Simulation summary

At the HSE06 level, a neutral missing Ag atom (site 2 of 2) in tetragonal Ag3 Au1 (space group I4/mmm, no. 139) (32 atoms per supercell) (remark: doubtful) shows a density of states within about 0.4 eV of the Fermi level of 0.228 states/eV per atom. At the HSE06 level, BaRuRhP2 (space group I-4m2) shows a density of states within about 0.4 eV of the Fermi level of 0.292 states/eV per atom. At the PBEsol level, rhombohedral Cr4 Ge1 Se8 (space group R3̄m, no. 166) shows a density of states within about 0.4 eV of the Fermi level of 0.504 states/eV per atom, a spin polarisation near the Fermi level of 82.58 % and a largest spin moment on one atom of 2.833 μB. According to rev-vdW-DF2, Fe2SSe (space group P4mm) (remark: doubtful) has a density of states within about 0.4 eV of the Fermi level of 0.708 states/eV per atom. At the LDA level, a neutral native La interstitial in trigonal Al2 Ga2 La1 Y1 (space group P3̄m1, no. 164) (24 atoms per supercell) shows a density of states within about 0.4 eV of the Fermi level of 0.419 states/eV per atom. At the rev-vdW-DF2 level, hexagonal Mo1 S4 Ti1 (space group P6̄m2, no. 187) shows a density of states within about 0.4 eV of the Fermi level of 0.277 states/eV per atom. At the LDA (VWN) level, Hf2Zr7 (space group P-62m) shows a density of states within about 0.4 eV of the Fermi level of 1.199 states/eV per atom. At the r2SCAN level, YLu2Ni3In3 (space group Amm2) shows a density of states within about 0.4 eV of the Fermi level of 0.641 states/eV per atom and an energy of mixing from YNiIn and LuNiIn in the P-62m structure of 1.777 meV/atom.